1. amorphous InGaZnO4 cooled from the melt at 3 K/ps, In atom (with a share of the trapped electrons; neighbours O at 2.05, 2.20 and 2.29 Å; H at 1.79 Å; nearest metal In at 2.85 Å; 1.79 Å from the defect) at an O vacancy holding one H (charge -1; as H on metal; the missing O was bonded to 3 In; nearest metals In at 1.9 Å, In at 1.9 Å, In at 2.0 Å, Zn at 2.9 Å and Ga at 3.5 Å): LAK on r2SCAN geometries (remark: such values missed their lab check, which had only other elements; a learned potential made the glass; metals trap two of the electrons, and in HSE06 such forms are almost never as stable as charge +1; includes a lasting rearrangement of the glass) ¹¹⁵In nuclear quadrupole coupling constant (C_Q) 208 MHz, EFG asymmetry parameter η 0.63